Simulation summary

clean Cu(111), reaction [C4H9S]* + TiBr4 → Br* + [C4H9S]TiBr3 at a full inhibitor layer of butanethiol (bound by BuSH → C4H9S* + ½ H2; 6.1 per nm²), less one molecule per cell,, surface cell area 1.48 nm² by r2SCAN+rVV10 → reacting Ti···S separation at the transition state 3.26 Å, reacting Ti···Br separation at the transition state 2.46 Å, reacting Br···Cu separation at the transition state 3.14 Å, reacting S···Cu separation at the transition state 2.36 Å